{"compound": "cubic CaPtSi", "space_group": "P213, No. 198", "system": "at the r2SCAN equilibrium geometry", "method": "PBEsol + Boltzmann transport with a constant relaxation time", "remark": "the same calculation in r2SCAN missed its lab check on Hall coefficients for a constant mean free path", "ordinary RH at 295 K (low-field limit, negative if electron-like) [×10⁻¹⁰ m³/C]": 11.6}
{"compound": "monoclinic Pd5Pb3", "space_group": "C2/c, No. 15", "system": "r2SCAN-optimized geometry, lattice parameters a > b > c", "method": "r2SCAN + Boltzmann transport with a constant relaxation time", "remark": "this method missed its lab check on Hall coefficients for a constant mean free path", "direction-averaged ordinary low-field Hall coefficient RH at 295 K (negative for electrons) [×10⁻¹⁰ m³/C]": -0.992}